We ran MACE-MPA-0 (machine-learned potential) on cubic ThRhAs in F-43m, no. 216 and found that its average volume per atom is 22.3 Å³/atom.